Calculated properties

* magnesium hafnium tin oxide (Mg4HfSnO8) (space group P2/m, No. 10): LDA+U computed band gap 3.42 eV
* ScZnTlC2 (space group P-4m2): revPBE computed band gap 0.00 eV